compound & space group & case & functional & remark & result \\
\hline
AlCl3 adsorbed on bare bixbyite Y2O3(111) & - & coverage 0.52 per nm², intact & r²SCAN+rVV10 & not checked against measurements; counts from the monomer, though the vapour can be largely dimers; at best metastable, as a reacted form is lower in r2SCAN+rVV10 & adsorption energy (negative if bound) -4.09 eV \\
gas-phase dissociative electron attachment e⁻ + cyclopentanone → C5H7O (SMILES O=C1[CH]CCC1) + H⁻ & - & - & CCSD(T)//ωB97X-D3(BJ) & not checked against measurements & thermochemical threshold energy at 0 K 3.19 eV \\
Si(100)-(2×1):OH,H (one pair per dimer, OH confined to one side of the dimer row) & - & reaction O-H* + MoO2Cl2 → O-MoOCl2(OH)*, simulation cell cross-section 1.18 nm² & rev-vdW-DF2//r²SCAN+rVV10 & r2SCAN+rVV10 missed its lab check on barriers; a higher saddle may lie on the way; an unconfirmed saddle & activation barrier (from the adsorbed state) 1.03 eV; transition-state energy (relative to the separated reactants) 0.20 eV \\
hydroxylated m-HfO2(-111) slab with 2.3 singly coordinated and 2.3 bridge-bonded OH groups per nm² of surface & - & C atom (in C6H18N3Zr; bonded to 3 H and N; one of 6 alike) of the adsorbed product of the step O-H* + Zr(NMe2)4 → O-Zr(NMe2)3* + HNMe2, θ = 0.76 nm⁻² & HSE06 ΔSCF on r²SCAN+rVV10 geometries & its lab check passed, but had no case like this; the product may have lower forms & core-level C 1s binding energy (from the vacuum level of the adsorbate-free surface, calibrated to one measured line) 290.74 eV \\
gaseous CoCl2(OMe2) & - & name: dichloro(dimethyl ether)cobalt & r²SCAN-D4//ωB97X-D3(BJ) & not checked against measurements & vertical ionization energy 8.76 eV; adiabatic ionization energy 8.33 eV; vertical electron affinity 1.52 eV; adiabatic electron affinity (the anion is in loosely held pieces) 1.93 eV \\
amorphous SiO2 with 4.1 OH per nm² & - & reaction [C5H9O2]* + Hf(NMe2)4 → NMe2* + [C5H9O2]Hf(NMe2)3 (Hf(NMe2)4 = tetrakis(dimethylamido)hafnium) at a full inhibitor layer of pivalic acid (bound by tBuCOOH + OH* → C5H9O2* + H2O; 2.8 per nm²), less one molecule per cell,, 1.45 nm² cell & HSE06-D3(BJ)//r²SCAN+rVV10 & not checked against measurements; one patch of a glass that a learned potential made; the slab has a lower form & reaction energy (from the separated reactants to the adsorbed products) -1.44 eV \\
H2O/GaSb(110), clean surface & - & not dissociated, surface concentration 0.63E14 cm-2 & ωB97M-V//r²SCAN+rVV10 & the same calculation in r2SCAN+rVV10 missed its lab check & adsorption energy (negative if bound) -0.82 eV \\
amorphous InGaZnO4 & - & O atom (bonded to 2 In, 1 Ga and 1 Zn; 3.27 Å from the defect) at an O vacancy (charge +2; the missing O was bonded to 2 Ga and 1 Zn; nearest metals Ga at 2.3 Å, Zn at 2.4 Å, Ga at 2.4 Å, Ga at 3.1 Å and In at 3.5 Å) & HSE06 on r²SCAN geometries & such values missed their lab check; a learned potential made the glass & quadrupole coupling C_Q of ¹⁷O -3.15 MHz \\
star-C4 adsorbed on Al-terminated RuAl(100) & - & star-C4: three bare carbon atoms around a fourth & RPBE//rev-vdW-DF2 & the same calculation in rev-vdW-DF2 missed its lab check; some starts fell apart, so it may be short-lived & formation energy (against CH4(g) and H2(g)) 11.47 eV \\
F at C's lattice site in an m-HfO2(001) stack between Ti3AlC(001) electrodes & - & electrode side of interface 1, 2.1 Å from the interface, 6 Ti neighbours, 7.5×10¹³ /cm² & LAK & one site in one model & Bader charge of the F atom -0.91 e \\
the gas-phase reaction GaCl2(OCH2CF3) → GaCl2 + OCH2CF3 & - & - & ωB97M(2)//PBE0-D3(BJ) & not checked against measurements & bond dissociation enthalpy at 298 K 375.9 kJ/mol \\
gaseous BMe(NHtBu) & - & name: (tert-butylamido)(methyl)boron & ωB97M-V//ωB97X-D3(BJ) & not checked against measurements & adiabatic ionization energy 5.40 eV \\
one In atom on free-standing monolayer 1H-MoS2 with two neighbouring empty S columns & - & where it lands, in a periodic sheet of 77 atoms & r²SCAN+rVV10 & - & highest filled level relative to the vacuum (on the atom's side) -5.49 eV; lowest empty level relative to the vacuum (on the atom's side) -4.89 eV \\
sinoite (disilicon dinitride oxide) & - & (V_Si–H_i) defect complex, charge-state-specific ground-state geometry & r2SCAN & the supercell may bias an open shell's anisotropy; not checked against measurements & lowest principal value of the elastic dipole (positive if it expands the crystal) (charge -2, Fermi level at the valence band top) 1.2 eV; middle principal value of the elastic dipole (positive if it expands the crystal) (charge -2, Fermi level at the valence band top) 8.5 eV; highest principal value of the elastic dipole (positive if it expands the crystal) (charge -2, Fermi level at the valence band top) 12.2 eV \\
InP (indium phosphide) & No. 216 & intrinsic stacking fault on (111), 2% biaxial compressive strain in the plane & LDA on r²SCAN geometries & not checked against measurements & fault energy 14.3 mJ/m² \\
polar orthorhombic (Pca21) HfO2 with Y on 6.25% of the cation sites and Ta on 6.25% of the cation sites & - & (001) film at 0% biaxial strain, one quasi-random Hf28Y2Ta2O64 cell & LDA & not checked against measurements & lattice constant a 5.189 Å; lattice constant b 4.989 Å; lattice constant c 5.009 Å \\
Si2Cl6* → 2 SiCl3* on Si-terminated NbSi2(10-12) & - & - & RPBE//rev-vdW-DF2 & the path may rise further; only an estimate, as no saddle converged; the reactant is unbound in this method, so this means little & activation barrier from the adsorbed reactant 0.64 eV \\
Pt (platinum) & No. 225 & sheared along [100] on (001), cell otherwise free to relax & PBEsol & not checked against measurements; sensitive to the electronic smearing & engineering shear strain at the peak stress 5.7 % \\
Ru(tmm)(CO)3 adsorbed on Ru(0001) precovered with 3.1 tmm per nm² & - & 1.59 nm² cell, tmm: trimethylenemethane & optB88-vdW//rev-vdW-DF2 & the same calculation in rev-vdW-DF2 missed its lab check on clean surfaces; an adsorbed state may be short-lived; it binds differently on the clean surface & change in adsorption energy from the clean surface (positive if weaker) 2.56 eV \\
In-Ga-O in the amorphous phase (In:Ga at. ratio 3:1) & - & In atom (bonded to 5 O; 3.58 Å from the defect) at an O vacancy (charge +2; the missing O was bonded to 1 In and 2 Ga; nearest metals Ga at 2.1 Å, In at 2.3 Å, Ga at 2.8 Å, In at 3.4 Å and Ga at 3.4 Å) & HSE06 on r²SCAN geometries & such values missed their lab check, which had only other elements; a learned potential made the glass; includes a lasting rearrangement of the glass & quadrupole coupling C_Q of ¹¹⁵In -346 MHz \\
amorphous AlOF & - & reaction Al(HCOO)* + 2 F* → Al vacancy + AlF2(HCOO)(g) at a top Al atom (originally bonded to 4 F and 2 O), after surface restructuring, in a cell of 1.39 nm² & rev-vdW-DF2//r²SCAN+rVV10 & not checked against measurements; one site of one small amorphous model & desorption energy of the etch product 5.15 eV \\
single Sc atom on freestanding pristine monolayer ZrS2 in the 1T phase & - & adsorbed state, relaxed & r²SCAN+rVV10 & the spin state depends on the k-mesh & Hirshfeld moment of Sc 0.40 μB; net spin moment 3 μB \\
MoOBr3* → MoOBr2* + Br* on the Si-terminated tetragonal MoSi2(112) surface & - & - & rev-vdW-DF2 & this method puts whole depositions too far uphill & reaction energy (each species adsorbed separately) -0.54 eV \\
MoN (molybdenum mononitride) & No. 62 & point defect Co_N & optB86b-vdW on r²SCAN geometries & not checked against measurements; the perfect host can distort, which makes this less sure & solution energy (against bulk Co and N2) 4.26 eV \\